Calculated properties

When SiH₂Cl₂* → SiHCl₂* + H* on Cl-precovered Co/Si-terminated CoSi(100) (8.5 Cl/nm²) (A = 1.17 nm²) is calculated with optB88-vdW//rev-vdW-DF2 (remark: not checked against measurements; the surface itself rearranges; it may split as it lands), the reaction energy with each species adsorbed separately is 1.16 eV.

When the band of the symmetric Ru-O stretch of O bonded to three Ru and Ti (the higher in wavenumber of 2 such; one mode per cell) at the reacting site after the step TiCl4 → TiCl3* + Cl* on Ru(0001), with a quarter layer of O in hcp hollows (2×2) (1.0 nm² cell) is calculated with rev-vdW-DF2 (remark: not checked against measurements; the product may have lower forms), the I_IR per cell (E ⊥ surface) is 3.2 km/mol.

When the reaction La-O + H2 → La-H + H-O of one molecule with one La-O bond in LaAlO₃ with an amorphous structure (single reaction site chosen for low E_product, 2.22 Å bond, first shell of attacked La: 6 O, of leaving O: 3 La, θ at O = 118° and 127° relative to the bond) is calculated with r2SCAN on r2SCAN+rVV10 geometries (remark: not checked against measurements; a learned potential made the glass; the search is unsure in glasses with a metal), the reactant complex energy with respect to the isolated molecule and the empty glass is 0.17 eV.

When a C atom (in C7H9Mn; bonded to H, 2 C and Mn; one of 4 alike) of the adsorbed product of the step O-H* + Mn(EtCp)2 → O-Mn(EtCp)* + EtCpH on α-cristobalite SiO2(101) with 4.9 single silanols per nm² (coverage 0.61 per nm²) is calculated with r2SCAN ΔSCF on r2SCAN+rVV10 geometries (remark: its lab check passed, but had no case like this; the product may have lower forms), the C 1s BE (vs. E_vac of the adsorbate-free surface, one-point calibration to experiment) is 289.38 eV.

We ran r2SCAN+rVV10 on acetic acid adsorbed on GaN(10-10), with one OH on each top Ga and one H on each top N (molecular adsorbate, areal density 1.01 nm⁻²) and found that its surface deformation energy is 0.25 eV, its adsorbate deformation energy is 0.14 eV, its interaction energy of adsorbate and substrate frozen in their adsorbed geometries is -1.39 eV and its ΔE_c,nl on adsorption (nonlocal dispersion term) is -0.25 eV.

When the band of the antisymmetric Mo-F stretch of F bonded to Mo (one mode per cell) at the reacting site after the step MoF6 → MoF5* + F* on clean alpha-Al₂O₃ (0001) (simulation cell of 1.4 nm²) is calculated with HSE06-D3(BJ) (remark: not checked against measurements; the product may have lower forms; less sure, as it couples to atoms that were held), the I_IR per cell (E ⊥ surface) is 0.1 km/mol.

When the reaction SiH3N(CH3)2* → N(CH3)2* + SiH3* on Si-terminated C54-TiSi2(111) precovered with 3.7 N(CH3)2 per nm² (A = 1.36 nm²) is calculated with harmonic transition-state theory on RPBE//rev-vdW-DF2 (remark: an adsorbed state may be short-lived; it may split as it lands; the layer rearranges into a higher form than its reference, and a lower one may exist; the barrier may be far too high, as the top wasn't joined to the reactant; no saddle, as the path falls straight to the products; may be too fast, as any rise to the separated fragments isn't counted; the reactant is unbound in this method, so this means little), the base-10 logarithm of the forward reaction rate constant in s⁻¹ at 200 °C is -10.1, the base-10 logarithm of the forward reaction rate constant in s⁻¹ at 300 °C is -6.7 and the base-10 logarithm of the forward reaction rate constant in s⁻¹ at 400 °C is -4.2.

We ran DFT-r2SCAN on Al on In's site next to N on O's site in bixbyite In2O3 (Ia-3) (charge +2, C1 symmetry, further mode above the host's phonon bands: the only one, largest on an O with 4 In as neighbours) and found that its ω_harm is 647 cm^-1.

We ran DFT-HSE06 on the Ge-Mg pair (GeC–MgC) in cubic diamond (C) (charge -1, spin 1/2, about Cs symmetry, nucleus: Mg with 9 C at 1.81 to 2.22 Å and 1 Ge at 2.25 Å, part of the defect, 1.81 Å from the atom with the most spin) (remark: the isotropic part lacks core polarization) and found that its ²⁵Mg isotropic hyperfine coupling constant is 5.18 MHz and its axial component b of the ²⁵Mg hyperfine tensor (A_∥ = A_iso + 2b) is -1.86 MHz.

We ran rev-vdW-DF2 on Cp adsorbed on Mo/Si-terminated tetragonal MoSi2(110) and found that its shortest interfacial C–Mo bond, adsorbate C to surface Mo is 2.33 Å, its shortest interfacial C–Si bond, adsorbate C to surface Si is 1.96 Å and its longest C-C bond length in the adsorbate is 1.56 Å.

We ran DFT-r2SCAN on an O atom (bonded to 2 In and 2 Zn; 2.63 Å from the defect) at an O vacancy with one H 2.3 Å away (charge -1; as H on metal; the missing O was bonded to 2 In and 1 Zn; the metals nearest to the vacant site are In at 1.6 Å, In at 1.8 Å, Zn at 2.3 Å, Zn at 2.8 Å and Zn at 3.3 Å) in amorphous In-Ga-Zn oxide (In:Ga:Zn = 2:1:2) (remark: such values missed their lab check; a learned potential made the glass; metals trap two of the electrons, and in HSE06 such forms are almost never as stable as charge +1) and found that its C_Q(¹⁷O) is 1.54 MHz and its EFG tensor asymmetry is 0.55.

We ran LAK on r2SCAN geometries on a Ga atom (neighbours O at 1.84, 1.89, 1.91 and 2.02 Å; nearest metal Ga at 3.15 Å; 5.85 Å from the defect) at an O vacancy holding one H (charge 0; as H on metal; the missing O was bonded to 1 In and 2 Ga; nearest metals Ga at 1.9 Å, In at 2.2 Å, Ga at 2.3 Å, Ga at 3.1 Å and Ga at 3.5 Å) in amorphous InGaO_x (In/Ga = 1/5) (remark: not checked against measurements; a learned potential made the glass; the isotropic part lacks core polarization; this form is never the stable one in HSE06) and found that its a_iso for ⁶⁹Ga is 99.0 MHz, its principal ⁶⁹Ga hyperfine coupling constant of smallest magnitude is 94.0 MHz, its ⁶⁹Ga hyperfine tensor eigenvalue of second-largest magnitude is 95.0 MHz and its ⁶⁹Ga hyperfine tensor eigenvalue of greatest magnitude is 107 MHz.

We ran DFT-r2SCAN on an O vacancy near the interface of SiO₂ deposited on the polar faces of GaN (1.2 Å into the amorphous SiO2 from interface 1, the Ga face, (0001), of GaN against SiO2, total charge 0, reaction: the O vacancy + H2 → 2 H on its cations) (remark: one path at one site in one model; not checked against measurements) and found that its relative energy of the initial state (zero: separated neutral site and H₂ gas molecule) is -0.14 eV and its energy of the reaction-path end point relative to the neutral site and H₂ at infinite separation is -1.02 eV.

When an ordered monolayer of the carboxylic acid C9H18O2 (R-COOH → RCOO* + ½ H2, R = octyl) on clean palladium (111) surface (grafting density 3.81 molecules/nm², 1 per simulation cell) is calculated with optB88-vdW on rev-vdW-DF2 geometries (remark: this kind of calculation missed its lab check; r2SCAN+rVV10's magnetism here may be an artefact; such changes were mostly too negative; noisy by about 0.05 eV), the overlayer-induced change in work function ΔW is -1.18 eV.

When interstitial Ru in Pd2Si (P-62m) is calculated with DFT-r2SCAN (remark: not checked against measurements; it pushes an atom of Pd off its site), the E_sol(Ru) vs. bulk Ru is 0.90 eV.

When an In atom (bonded to 5 O; 2.69 Å from the defect) at interstitial H (charge -1; as a hydroxyl; nearest metals In at 2.6 Å, Zn at 2.6 Å, In at 2.7 Å, Ga at 2.8 Å and Ga at 3.0 Å) in non-crystalline In–Ga–Zn oxide with [In]:[Ga]:[Zn] = 3:2:1 is calculated with DFT-r2SCAN (remark: such values missed their lab check, which had only other elements; a learned potential made the glass; it may ionize in a larger cell; metals trap two of the electrons, and in HSE06 such forms are almost never as stable as charge +1), the indium-115 quadrupolar coupling C_Q is 138 MHz and the EFG tensor asymmetry is 0.57.

We ran DFT-r2SCAN on GB diffusion of N in fcc Rh, Σ9 (221)[11̄0] symmetric tilt boundary (remark: this method missed its lab check) and found that its relative energy of substitutional N, referenced to the most stable N state there is 1.10 eV and its energy of interstitial N above the most favourable N configuration there is 0.00 eV.

We ran HSE06 (relaxed in HSE06) on H_i in a-Sn-Zn-O (Sn:Zn = 1:1) (averaged over sites) (remark: a learned potential made the glass; not checked against measurements; in r2SCAN it would probably ionise first at some sites) and found that its lowest barrier for a single H hop between metal atoms, charge state -1 is 0.96 eV.

When a Te atom occupying an O lattice site (TeO) in monoclinic ZrO₂ (P2₁/c) (charge +1, spin 1/2, on the O site with 3 Zr at a mean 2.09 Å, about C1 symmetry, nucleus: O with 3 Zr at 2.05 to 2.18 Å, 3.24 Å from the atom with the most spin) is calculated with PBEsol on HSE06 geometries (remark: this charge is never the stable one), the ¹⁷O isotropic hyperfine coupling constant is -4.42 MHz, the uniaxial hyperfine constant b of the oxygen-17 nucleus (A∥ = a + 2b) is -2.48 MHz, the e²qQ/h for ¹⁷O is -0.69 MHz and the Voronoi spin population of the atom is 0.027 electrons.

When the second intermediate of the SiF₃–NHSi(NH₂)₃ cluster (modelling silicon nitride) during acid hydrolysis of its Si–N bond with H₃O⁺ in water (3 further explicit waters, etchant at 1 mol/L, associative path; at this point: adduct) is calculated with B3LYP-D4/C-PCM, the d(Si–N) for the bond to the leaving group is 1.744 Å, the Si–O bond distance (new bond) is 1.681 Å and the angle of the new bond relative to the bond to the leaving group is 121 deg.

When the surface reaction Ti(CH₃)Cl₃(a) → TiCl₃(a) + CH₃(a) on Al-terminated Al₃Ti(110) with C preadsorbed at 10.7 atoms nm⁻² (A = 1.4 nm²) is calculated with harmonic transition-state theory on RPBE//rev-vdW-DF2 (remark: the surface itself rearranges; the layer rearranges into a lower form than its reference; an adsorbed state may be short-lived; it may split as it lands; the layer has a lower arrangement that the search missed; counts from the reactant's rearranged layer; the top may be too high, as its layer is in a higher form than the reactant's; may include a further rebuilding of the surface), the base-10 logarithm of the forward reaction rate constant in s⁻¹ at 200 °C is 6.8, the base-10 logarithm of the forward reaction rate constant in s⁻¹ at 300 °C is 8.0 and the base-10 logarithm of the forward reaction rate constant in s⁻¹ at 400 °C is 8.9.

We ran harmonic transition-state theory on RPBE//rev-vdW-DF2 on the surface dissociation step CH₃CH(CH₃)CH₃* + * → CH₃CH(CH₂)CH₃* + H* on Al/Ru-terminated RuAl(110) and found that its lg(k_rev/s⁻¹) at 300 °C, site-normalised, unit coverages is 8.3 and its log10 of the reaction probability per incident gas molecule at 300 °C is -11.0.

When the band of the antisymmetric C-H stretch of CH3 bonded to O (2 modes per cell) at the reacting site before the step OMe* + H* → MeOH (earlier: MeOH dissociates at a bond to H) on pristine Mo(110) (simulation cell of 1.1 nm²) is calculated with rev-vdW-DF2 (remark: such values missed their lab check in r2SCAN+rVV10), the ω_harm (intensity-weighted mean) is 3010 cm^-1.

When dissociation of adsorbed HI into adsorbed H and I on Al-terminated Al₃Ta(110) precovered with 6.5 I per nm² (A = 1.4 nm²) is calculated with r2SCAN+rVV10//rev-vdW-DF2 (remark: not checked against measurements; the surface itself rearranges; the layer rearranges into a lower form than its reference; the layer rearranges into a higher form than its reference, and a lower one may exist; an adsorbed state may be short-lived; the layer has a lower arrangement that the search missed; the products may have a lower form, or attract), the reaction energy with each species adsorbed separately is -0.40 eV.